Computed values

Crystal; Symmetry; Case; Method; Remark; A_iso(¹¹⁵In) [MHz]; Anisotropic ¹¹⁵In hyperfine interaction constant b (A∥ = a + 2b) [MHz]
bixbyite indium oxide; -; (Ge_In–Zn_In) defect complex, charge +1, spin 1/2, on the In site with 6 O at a mean 2.18 Å and the In site with 6 O at a mean 2.19 Å, about C1 symmetry, nucleus: In with 6 O at 2.11 to 2.43 Å, 2.43 Å from the atom with the most spin; r2SCAN on HSE06 geometries; "a lower, rearranged state exists; the isotropic part lacks core polarization"; -165; 1.46
cubic indium phosphide; F-43m; (C_P–Cd_In) defect complex, charge -1, spin 1/2, about C3v symmetry, nucleus: In with 1 C at 2.23 Å and 3 P at 2.59 to 2.61 Å, 2.23 Å from the atom with the most spin, mean of 3 alike; DD-PBE0 on HSE06 geometries; the isotropic part lacks core polarization; -153; -3.03